DFT results

Q: What does DFT-HSE06 give for hexagonal AsRuTi (P-62m, hexagonal) (remark: doubtful: it includes the strain energy of another functional's geometry)?
A: The formation energy is -0.9 eV/atom.

Task: estimate the DFT-r2SCAN result for Y3Ni2MnAl3 (P-62m) (spins parallel).
Answer: largest spin moment on one atom 3.259 μB

Q: What does DFT-PBEsol give for Fe2Co3Ni4 (C2/m)?
A: The formation energy is 0.0 eV/atom.

Task: estimate the MACE-MPA-0+D3(BJ) (machine-learned potential) result for orthorhombic GaO₃Sc (Pmn2₁, orthorhombic) (remark: without LO-TO splitting).
Answer: highest zone-center phonon 745 cm-1

Task: estimate the SevenNet-l3i5 (machine-learned potential) result for cubic ordered Ta₀.₅Nb₀.₅W₀.₅Mo₀.₅ (F-43m, cubic) (uniaxially strained by +1.5% along [001]).
Answer: energy relative to the unstrained cell 1.637 meV/atom and uniaxial stress, positive in tension 2.033 GPa

Task: estimate the PBEsol+D3 result for tetragonal CaP₂S₄ (I4/m, tetragonal).
Answer: calculated band gap 0.0 eV

Q: What does PET-OMat-S (machine-learned potential) give for tetragonal Ge₃NbRu₄ (I4/mmm, tetragonal)?
A: The lowest optical phonon at the zone centre (negative if imaginary) is 104.1 cm⁻¹.

Task: estimate the optB88-vdW result for Hf2NbGa2 (P4/mbm).
Answer: density of states within about 0.2 eV of the Fermi level 0.874 states/eV per atom